First-principles data

| compound | functional | remark | site-to-site jump frequency per path along the easiest direction at 25 °C [s⁻¹] | site-to-site jump frequency per path along the easiest direction at 100 °C [s⁻¹] | site-to-site jump frequency per path along the easiest direction at 250 °C [s⁻¹] | site-to-site jump frequency per path along the easiest direction at 400 °C [s⁻¹] |
|---|---|---|---|---|---|---|
| single Ru adatom on 3% biaxially tensile-strained Ta(110) | transition-state theory on RPBE with r2SCAN+rVV10's prefactor | not checked against measurements | 4.0 | 840 | 380000 | 1.1e+07 |